First-principles data

LDA predicts that In2KCSb (No. 99) (+3% biaxial strain in the (001) plane, other dimensions held) has a calculated band gap of 0.00 eV. PBE+D3 gives SnSi2O6 (No. 21) (remark: doubtful: it includes the strain energy of another functional's geometry) an enthalpy of formation of -2.24 eV per atom. PBEsol gives AlBNP (No. 156) (-3% biaxial strain in the (0001) plane, other dimensions held) an ε(0) of 10.1. r2SCAN predicts that Ge5As3 (No. 123) (P4/mmm order with 58% unlike pairs) (remark: doubtful: it includes the strain energy of another functional's geometry) has a configurational energy (Pm-3m ordering taken as zero) of 14.47 meV/atom. PBE gives Sr2AgAuAs2 (P-6m2) an enthalpy of formation of -0.86 eV per atom. PBE predicts that SiSn (No. 186) has an atomic volume of 27.9 Å³/atom. revPBE predicts that MoWO6 (No. 38) has an atomic volume of 14.8 Å³/atom. LDA predicts that TiZrI8 (No. 5) has a calculated direct gap E_g,dir of 0.940 eV.